DFT results

When a (11-20)-oriented surface of NbTa2VC4 in R3m (4.6 Å thick) is calculated with HISS (remark: doubtful: it includes the strain energy of another functional's geometry), the specific surface energy is 3.70 J m⁻². When Cu2HfSi2 in I4/mmm is calculated with DFT (LDA), the DOS within ~0.4 eV of EF is 0.280 states/eV per atom. When a (010)-oriented surface of Al2Pd8Hf in Immm (10.3 Å thick) is calculated with DFT-HSE06 (remark: doubtful: it includes the strain energy of another functional's geometry), the specific surface energy is 1.78 J m⁻². When Sc substituting for Mo in 2H-MoTe2 in P63/mmc (1 in 8) is calculated with DFT (LDA) (remark: doubtful: the moment doesn't fit the electron count, so bands are partly filled on this k-mesh), the net magnetic moment of the simulation cell (spin only) is 0.526 μ_B and the highest spin moment of any atom is 0.121 μ_B. We ran MACE-MPA-0 (machine-learned potential) on Ga7SeN8 in Cm (middle pair) and found that its defect–defect interaction energy (negative if attractive) is -0.735 eV. We ran DFT-r2SCAN on a copper atom occupying an iron lattice site (Cu_{Fe}) in L10 iron platinum in P4/mmm (1 in every 16 substituted) and found that its DOS within ~0.4 eV of EF is 0.598 states/eV per atom, its spin polarization ratio near the Fermi energy is -54.82 %, its net magnetic moment of the simulation cell (spin only) is 54.12 μ_B and its highest spin moment of any atom is 3.361 μ_B. When PdRuAs in F-43m is calculated with DFT-r2SCAN, the DOS within ~0.4 eV of EF is 0.521 states/eV per atom, the Voigt–Reuss–Hill shear modulus is 69.31 GPa, the Young's modulus E in the Hill approximation is 185.6 GPa, the elastic constant C11 is 327.8 GPa, the elastic constant C12 is 123.8 GPa and the elastic constant C44 is 53.28 GPa. We ran HSE12 on a (001)-oriented surface of calcium metavanadate in C2/c (11.1 Å thick) and found that its electron affinity is 3.55 eV. We ran r²SCAN+D4 on a (11-20)-oriented surface of Rb3OI in P63/mmc (15.4 Å thick) and found that its specific surface energy is 0.17 J m⁻². When TaTiSi in P31m is calculated with DFT-PBEsol (remark: doubtful: the average over energy may be far from the value at the Fermi level itself, and can even change the other way), the DOS within ~0.4 eV of EF is 0.788 states/eV per atom. When a neutral vacant hafnium site (Va_{Hf}) in MoZr2HfC4 in R3m (supercell of 32 atoms) is calculated with DFT-r2SCAN (remark: doubtful: the cells may differ in a second way, such as a distortion that only some of them made, so their differences needn't come from the stated change), the maximum atomic displacement in the host lattice is 0.174 Å. When a neutral phosphorus-on-gallium antisite (P_{Ga}) (site 3 of 4) in Al4Ga4N7P in Cm (32-atom supercell, referenced to the pure elements) is calculated with optB88-vdW (remark: doubtful: it includes the strain energy of another functional's geometry), the defect formation energy is 3.38 eV. When VAg3F8 in C222 is calculated with DFT-HSE06, the DOS within ~0.4 eV of EF is 0.095 states/eV per atom. When a neutral Al vacancy (next to 6 Al and 8 Sc) in Sc4IrAl3 in Pmmm (32-atom cell, from the pure elements) is calculated with DFT-PBEsol, the defect formation energy is 1.85 eV. When Hf3S2SeTe3 in Cm is calculated with rev-vdW-DF2, the calculated VBM–CBM gap is 0.00 eV. We ran optB88-vdW on the (010) surface of La2IrPd in Amm2 (7.9 Å film) and found that its calculated VBM–CBM gap is 0.00 eV.